{"compound": "MgCo₂B₂", "space_group": "I4/mmm, No. 139", "method": "HSE", "calculated band-gap energy [eV]": 0.00}
{"compound": "NbAu", "space_group": "P4/nmm", "method": "MS-B86bl", "ΔEf [eV per atom]": -0.17}
{"compound": "Gd₃Cu₂AgO₆", "space_group": "C2/m, No. 12", "method": "PBEsol+SOC", "remark": "doubtful", "electron effective mass [m_e]": 2.98}
{"compound": "AlNiP", "space_group": "P6̄m2, No. 187", "method": "GGA-PBEsol", "bulk modulus K [GPa]": 133}
{"compound": "In₂Se", "space_group": "P3̄m1, No. 164", "system": "-1% isotropic strain within the (112̄0) plane", "method": "HSE", "density of states within about 0.2 eV of the Fermi energy [states/eV per atom]": 0.262, "avg. Fermi velocity vF [10⁵ m/s]": 8.705, "strain-induced change in total energy [meV per atom]": 1.109, "mean biaxial stress (tension positive) [GPa]": -0.651}
{"compound": "PdZnAgCu", "space_group": "P4mm, No. 99", "method": "GGA-PBEsol", "density of states within about 0.2 eV of the Fermi energy [states/eV per atom]": 0.332, "avg. Fermi velocity vF [10⁵ m/s]": 7.814, "G_Hill [GPa]": 32.76, "VRH Young's modulus [GPa]": 91.35, "elastic constant C11 [GPa]": 152.6, "elastic constant C12 [GPa]": 134.4}
{"compound": "ordered HgS₀.₅Se₀.₂₅Te₀.₂₅", "space_group": "I4̄, No. 82", "method": "Stillinger-Weber (force field)", "lowest Γ-point phonon frequency excluding acoustic modes (imaginary reported as negative) [cm^-1]": 61.99}
{"compound": "Nb₃Si₅As", "space_group": "C2, No. 5", "method": "GGA-PBEsol", "ΔEf [eV per atom]": -0.61}
{"compound": "ordered Cs₀.₅Li₀.₅CuBr₂", "space_group": "I222, No. 23", "method": "MACE-MPA-0+D3(BJ) (machine-learned potential)", "cell volume per atom [Å3/atom]": 31.3}
{"compound": "Cd4SSe2Te", "space_group": "R3m", "method": "SevenNet-l3i5 (machine-learned potential)", "bulk modulus K [GPa]": 59}
{"compound": "ordered Cs₁.₅Rb₀.₅AuP", "space_group": "Pm, No. 6", "method": "r2SCAN+SOC", "cell volume per atom [Å3/atom]": 34.3}
{"compound": "1T-ZrTe₂", "space_group": "P3̄m1, No. 164", "system": "+2% uniaxial strain parallel to [112̄0]", "method": "HSE06+D3(BJ)", "calculated band-gap energy [eV]": 0.00}